Computed values

* diamond cubic Si, pair made of the iron interstitial and a substitutional gold dopant (Fe_{i}–Au_{Si}), charge +1, spin 1, about Cs symmetry, nucleus: Si with 4 Si at 2.35 to 2.36 Å, 4.94 Å from the atom with the most spin: DD-PBE0 on HSE06 geometries (remark: may be spin-contaminated) net spin on the atom (in its Voronoi cell) -0.019 electrons
* SiH3(NiPr2) on 1L h-BN, free-standing, non-dissociative adsorption, θ = 0.74 nm⁻²: HSE06-D3//r2SCAN+rVV10 (remark: not checked against measurements) adsorption energy (negative if bound) -0.54 eV
* interstitially incorporated Rh in amorphous GeSe, +1 charge state, average over supercells: r2SCAN+rVV10 on r2SCAN geometries (remark: not checked against measurements; a learned potential made the glass; a saddle is unconfirmed) barrier to migrate 10 Å from its lowest site 2.26 eV
* cyclo[C(CH2CH2)CHCHCHCH] adsorbed on Ir(100): rev-vdW-DF2 net Bader charge on the adsorbate -0.23 e, work function change on adsorption (one adsorbate per 1.19 nm²) -1.10 eV, highest harmonic wavenumber of the adsorbate 3063 cm-1
* InGaZnO4 (space group P2/m), Os on Ga's site, Ga and Zn ordered in rows, charge 0, spin 3/2, about Cs symmetry, nucleus: Zn with 4 O at 1.96 to 2.01 Å, 3.54 Å from the atom with the most spin, mean of 2 alike: PBEsol on HSE06 geometries (remark: the isotropic part lacks core polarization) isotropic ⁶⁷Zn hyperfine coupling a 6.99 MHz, axial ⁶⁷Zn hyperfine coupling b (A∥ = a + 2b) 0.37 MHz
* cubic diamond (C), substitutional lithium dopant (Li_{C}), charge 0, spin 3/2, about C3v symmetry, nucleus: C with 4 C at 1.53 to 1.55 Å, 4.52 Å from the atom with the most spin, mean of 6 alike: PBEsol on HSE06 geometries isotropic ¹³C hyperfine coupling a 7.96 MHz, axial ¹³C hyperfine coupling b (A∥ = a + 2b) 1.71 MHz, net spin on the atom (in its Voronoi cell) 0.037 electrons
* β-Si3N4(0001) (NH2: 6.0/nm², NH: 6.0/nm²), reaction N-Ta(NH2)(NMe2)3* + NH3 → N-Ta(NH2)2(NMe2)2* + HNMe2 (co-reactant's ligand exchange; following N-H* + Ta(NMe2)5 → N-Ta(NMe2)4* + HNMe2 and then N-Ta(NMe2)4* + NH3 → N-Ta(NH2)(NMe2)3* + HNMe2; the grafted Ta is bonded to one NH of the surface), computational cell spanning 1.50 nm^2: r2SCAN+rVV10 H-N distance at the transition state (a bond that the reaction forms) 1.33 Å, Ta-N distance at the transition state (a bond that the reaction forms) 2.30 Å, N-H distance at the transition state (a bond that the reaction breaks) 1.26 Å, Ta-N distance at the transition state (a bond that the reaction breaks) 2.29 Å, lower bound on the transition state's imaginary frequency 1111 cm-1
* (101) surface of α-cristobalite SiO2 with 4.9 Q³ silanols/nm², band of the Si-O stretch of OH bonded to Hf and Si (one mode per cell) at the reacting site before the step O-HfCl3* + H2 → O-HfHCl2* + HCl (earlier: HfCl4 binds at O-H and loses Cl as HCl), slab model with a cell area of 1.6 nm²: r2SCAN+rVV10 (remark: not checked against measurements; less sure, as it couples to atoms that were held) infrared intensity (per cell, field normal to the surface) 37 km/mol
* ZnF2(110), ligand transfer F* + SiCl(CH3)3 → Cl* + SiF(CH3)3, which hands Cl to a top Zn atom (originally bonded to 5 F), in-plane supercell area: 1.65 nm2: ωB97M-V//r2SCAN+rVV10 (remark: r2SCAN+rVV10 missed its lab check on barriers; a more strongly bound state lies off this path) overall barrier (largest rise from any state to a later one, desorption included) 0.89 eV
* OsAl (space group Pm-3m), vacancy-mediated yttrium diffusion, occupying the Os lattice site, associated with a missing Os atom: optB86b-vdW on r2SCAN geometries (remark: the same calculation in r2SCAN missed its lab check; an upper bound) activation energy of diffusion at a fixed vacancy concentration 2.50 eV
* a-Ga2O3, Ga atom (bonded to 5 O; 3.58 Å from the defect) at interstitial H (charge -1; as H on metal; nearest metals Ga at 1.5 Å, Ga at 2.6 Å, Ga at 3.4 Å, Ga at 3.4 Å and Ga at 3.5 Å): LAK on r2SCAN geometries (remark: such values missed their lab check; a learned potential made the glass; usually not the lowest form at this charge) quadrupole coupling C_Q of ⁷¹Ga -9.2 MHz
* Ca and Si co-doped wurtzite Al0.67Sc0.33N (8.33% and 8.33% of cation sites, respectively), zero pressure, single Al24Sc16Si4Ca4N48 SQS realization, uniform (no nucleation or domain walls) switching through the layered hexagonal structure: r2SCAN+rVV10 volume per cation site (at the transition state) 22.73 Å³, c/a ratio (at the transition state) 1.256, calculated band gap (at the transition state) 1.81 eV
* first transition state in the aqueous oxidation of the Ge-Ge bond of GeH(OH)2-GeH3 (a cluster model of germanium) by H2O2 with NH3, 3 further explicit waters, etchant at 1 mol/L, its parts already together, multistep oxidation; at this point: Ge-O forms and H transfer: ωB97M-V/SMD//B3LYP-D4 Ge-Ge Wiberg bond order (bond to the leaving group) 0.94, intrinsic atomic orbital charge on the central Ge 1.03 e, intrinsic atomic orbital charge on the leaving Ge 0.25 e, Ge-O Wiberg bond order (forming bond) 0.17
* a single O adatom on bare anatase TiO2(101): HSE06//r2SCAN+rVV10 (remark: the same calculation in r2SCAN+rVV10 missed its lab check on barriers) hopping diffusion barrier in the second easiest direction 1.738 eV
* gaseous Mo(NCMe)2, name: bis(acetonitrile)molybdenum: ωB97M-V//ωB97X-D3(BJ) change in the cation's energy on relaxing from the neutral's geometry (the cation is rearranged) -2.43 eV, change in the anion's energy on relaxing from the neutral's geometry -0.45 eV
* Ru(0001) (clean), band of the skeletal bend at N bonded to two C and two Ru (mixed with the rock of CH3 bonded to N; skeletal bend at N bonded to two C, Ru and Ti; the higher in wavenumber of 2 such; 2 modes per cell) at the reacting site after the step Ti(NMe2)4 → Ti(NMe2)3* + NMe2*, slab model with a cell area of 1.0 nm²: r2SCAN+rVV10 (remark: not checked against measurements; the product may have lower forms) infrared intensity (per cell, field normal to the surface) 3.0 km/mol